## K₃YBi₂Se₆ [C2/m]
r²SCAN + spin-orbit coupling results
spin-splitting energy ΔE (VB): 0.00 meV
valence-band spin-splitting coefficient α: 0.00 eV Å
conduction band spin-splitting energy: 0.00 meV
conduction-band spin-splitting constant α: 0.00 eV Å

## KAcSeS [R3m]
hybrid DFT (HSE06) results
theoretical minimum direct band gap: 3.68 eV
theoretical electronic band gap E_g with SOC included: 3.30 eV
theoretical E_g^dir (with SOC): 3.53 eV

## C₁₅H₉ClO [P2₁]
DFT (r2SCAN) results
r2SCAN E_g w/o SOC: 1.78 eV

## Y3RhIr2In3 [P-62m]
DFT (r2SCAN) results
average partial charge on yttrium by Bader partitioning: 1.70 e
average partial charge on rhodium by Bader partitioning: -1.36 e
average partial charge on iridium by Bader partitioning: -1.94 e
average partial charge on indium by Bader partitioning: 0.04 e

## V₃W(PO₄)₆ [P1]
r²SCAN+U results
⟨V_Bader⟩(V): 6.7 Å^3
⟨V_Bader⟩(W): 8.4 Å^3
⟨V_Bader⟩(P): 2.8 Å^3
⟨V_Bader⟩(O): 15.7 Å^3

## Li₂SrUCl₈ [Cmmm]
r²SCAN+U shifted to the HSE06 gap results
direct absorption onset at α = 1 μm⁻¹: 4.39 eV
theoretical offset of the absorption onset above the band gap: 1.10 eV
direct absorption onset at α = 10 μm⁻¹: 4.94 eV
direct absorption coefficient at 589 nm: 0.00 per μm
limiting efficiency of a 0.5-micrometre-thick solar cell based on the direct absorption spectrum: 0.2 %

## PbBi₂Te₂Se₂ [R-3m]
hybrid DFT (HSE06) results
theoretical minimum direct band gap: 0.73 eV
theoretical electronic band gap E_g with SOC included: 0.13 eV
theoretical E_g^dir (with SOC): 0.13 eV

## RbTlNiBr₄ [P2₁/m]
r²SCAN+U+rVV10 results
paramagnetic Curie–Weiss temperature: -15 K

## Rh4ZnGa3 [Pmmm]
DFT (r2SCAN) results
theoretical VBM–CBM gap: 0.00 eV

## Ba₂RhGa₇ [P-4m2]
DFT (r2SCAN) results
distance between nearest gallium atoms: 2.56 Å
nearest-neighbour Rh–Ga distance: 2.56 Å
nearest-neighbour Ba–Rh distance: 3.45 Å

## Cu₅Au₆Ga [Immm]
DFT (r2SCAN) results
nearest-neighbour Cu–Au distance: 2.66 Å
nearest-neighbour Au–Ga distance: 2.70 Å

## Ac₂MgSnS₆ [P2₁/c]
DFT (r2SCAN) results
nearest-neighbour Sn–S distance: 2.53 Å
nearest-neighbour Mg–S distance: 2.54 Å
nearest-neighbour Ac–S distance: 2.99 Å